Compound & Symmetry & Theory & Remark & Frequency of the lowest Γ-point optical mode (negative values denote imaginary frequencies) [1/cm] \\
\hline
Sr2CdPBi & P2_1/m & MACE-MPA-0 (machine-learned potential) & - & 31.69 \\
YCoNiAs2 & P4/nmm & MACE-MPA-0 (machine-learned potential) & - & 26.26 \\
Al3PAs2 & P-3m1 & PET-OMat-S (machine-learned potential) & - & 71.76 \\
LaNi2N4 & I4_1/a & PBEsol & - & -89.04 \\
La6Co2Mn & P-31m & PBEsol & - & -87.66 \\
Cs2SrSnGeS4 & Cm & SevenNet-0 (machine-learned potential) & - & -47.56 \\
Mg4Pd3Cd & R-3m & PET-MAD-S 1.6 (machine-learned potential) & - & 70.96 \\
SbTlF6 & R-3 & AM05 & - & 50.29 \\
TiTa4Hf5 & P4/mmm & PBEsol & - & -33.18 \\
LaCuCdAs2 & P3m1 & PBEsol & - & 55.97 \\
PbGeAs2 & P-4m2 & PBEsol & - & 32.85 \\
Na3Ba3Sb2Bi & P-62m & r2SCAN & - & 59.41 \\
Mn2NiSn & P4/mmm & MACE-MPA-0 (machine-learned potential) & - & 117.1 \\
Ca2YFe3O8 & P4/mmm & PET-OMat-S (machine-learned potential) & - & 21.47 \\
Nb4Ru5Pt & C2/m & PET-MAD-S 1.6 (machine-learned potential) & - & 75.81 \\
Ga6As3Sb2Bi & C2/m & SevenNet-0 (machine-learned potential) & - & -25.38 \\
MoSn3S5Se3 & Cm & SevenNet-0 (machine-learned potential) & - & 36.59 \\
CaSc2O4 (calcium scandate) & Fd-3m & MACE-MPA-0+D3(BJ) (machine-learned potential) & - & 146.9 \\
Lu5Ru4In & P4/mmm & PBEsol & - & 38.02 \\
Sc6SnGeO4 & C2/m & SevenNet-l3i5 (machine-learned potential) & - & -70.37 \\
AgAu4Sn & F-43m & SevenNet-l3i5 (machine-learned potential) & - & -39.76 \\
Mg2HgMnTe4 & P3m1 & SevenNet-0 (machine-learned potential) & not the ground state & 22.95 \\
Nb3WCo8Al4 & Pm-3m & MACE-MPA-0 (machine-learned potential) & - & 42.93 \\
Ru4Ni5 & I4/mmm & PBEsol & - & 135.3 \\